copper antimony diselenide (P3m1) | AM05 | energy of formation 0.1 eV/atom; vs experimental value: CuSbSe2 (Pnma): formation enthalpy = -98.5 kJ/mol (298 K, EMF)